At the PBE level, the (100) surface of tetragonal WTaO4 (P-42_1m) (9.9 Å slab) shows a density of states within about 0.2 eV of the Fermi level of 0.242 states/eV per atom.

At the LDA level, the (010) surface of orthorhombic YVSi2 (Pmc2_1) (16.1 Å slab) shows a density of states within about 0.2 eV of the Fermi level of 0.725 states/eV per atom.

At the r2SCAN level, the (110) surface of SnSi2 (I41/amd) (7.0 Å film) shows a density of states within about 0.2 eV of the Fermi level of 0.366 states/eV per atom.

At the PBEsol level, the (100) surface of orthorhombic CoNiCu (Imm2) (6.1 Å slab) shows a density of states within about 0.2 eV of the Fermi level of 1.292 states/eV per atom, a spin polarisation near the Fermi level of -75.34 % and a largest spin moment on one atom of 1.853 μB.

According to PBEsol, a (100) film of Ca3Hg2 (roughly 8 Å in thickness, outermost Hg sites occupied by Tl) has a density of states within about 0.2 eV of the Fermi level of 0.977 states/eV per atom.

According to r2SCAN, the (100) surface of NbNiAl2 (I-4m2) (3.8 Å film) (remark: doubtful) has a density of states within about 0.2 eV of the Fermi level of 0.490 states/eV per atom.

According to PBEsol, the (100) surface of orthorhombic Ti2Mo2CN3 (Imm2) (7.2 Å slab) has a density of states within about 0.2 eV of the Fermi level of 0.519 states/eV per atom.

At the r2SCAN level, hexagonal Mo3CrN4 (P-6m2) (remark: doubtful) shows a density of states within about 0.2 eV of the Fermi level of 0.500 states/eV per atom.

At the PBEsol level, the (11-20) surface of hexagonal tungsten mononitride (P-6m2) (10.0 Å slab) shows a density of states within about 0.2 eV of the Fermi level of 0.483 states/eV per atom.

At the PBEsol level, Ti2CO (R-3m) shows a density of states within about 0.2 eV of the Fermi level of 0.413 states/eV per atom, a shear modulus (Hill average) of 147.4 GPa, a Young's modulus (Hill average) of 367.9 GPa, an elastic constant C11 of 444.5 GPa, an elastic constant C12 of 147.8 GPa and an elastic constant C13 of 148.7 GPa.

At the r²SCAN+rVV10 level, the (0001) surface of Co3Si (P63/mmc) (5.9 Å film) shows a density of states within about 0.2 eV of the Fermi level of 1.310 states/eV per atom.

According to PW91, the (11-20) surface of hexagonal MoIr (P-6m2) (9.6 Å slab) has a density of states within about 0.2 eV of the Fermi level of 0.974 states/eV per atom.